Simulation summary

HSE06 gives the neutral Sn vacancy (VSn) (next to 3 Sc, 6 Sn and 3 Zr) in Sc₃ZrSn₂N₂ (space group P3m1, trigonal) (32 atoms/cell) an electronic density of states near the Fermi level (within about 0.4 eV) of 0.362 states/eV per atom.

rMS-RPBEl predicts that Ga at the Co position (GaCo) in cubic Laves phase NbCo₂ (site fraction 1/16) has an electronic density of states near the Fermi level (within about 0.4 eV) of 1.364 states/eV per atom.

HSE12s gives the neutral Ge vacancy (VGe) (site 3 of 5) in Zr₄AlGe₇ (space group C2, monoclinic) (48 atoms/cell) an electronic density of states near the Fermi level (within about 0.4 eV) of 0.234 states/eV per atom.

HSE06+D3(BJ) gives Br at the S position (Br_S) (site 4 of 4) in Ta₂WVS₈ (space group P6̄m2, hexagonal) (site fraction 1/24) (remark: doubtful: the cell isn't fully relaxed) an electronic density of states near the Fermi level (within about 0.4 eV) of 0.241 states/eV per atom, a degree of spin polarisation around E_F of -18.44 %, a total magnetization of the cell of 5.876 μB and a maximum local spin moment of 1.079 μB.